Calculated properties

Task: estimate the rigid-ion Morse (force field) result for orthorhombic SnGeO$_{4}$ (Pnc2) ((001) plane strained biaxially by -3%).
Answer: average volume per atom 10 Å3/atom

Task: estimate the DFT (PBE) result for trigonal AuAg$_{2}$Sb (P3m1) (remark: doubtful).
Answer: average Fermi velocity 9.600 10⁵ m/s, ⟨ρλ⟩ (orientational average) 9.901 10⁻¹⁶ Ω m² and ρλ product along [001] 12.56 10⁻¹⁶ Ω m²

Task: estimate the DFT (PBE) result for SiGe (P63/mmc).
Answer: ρ$_{calc}$ 4.558 g/cm³, mean nearest-neighbour (NN) spacing 2.640 Å, length of lattice vector a 3.812 Å, unit-cell parameter c 5.833 Å and minimum pair distance r$_{min}$ around Si sites 2.640 Å

Task: estimate the DFT (PBEsol) result for hexagonal HfMoN$_{2}$ (P$\bar{6}$m2) (uniaxially strained by -0.8% along [1$\bar{1}$00]).
Answer: length of lattice vector a 3.589 Å, unit-cell parameter c 4.387 Å, ρ$_{calc}$ 10.19 g/cm³, mean nearest-neighbour (NN) spacing 2.076 Å, d$_{min}$(Hf–first shell) 2.077 Å and distance from Hf to its farthest first-shell neighbor 2.193 Å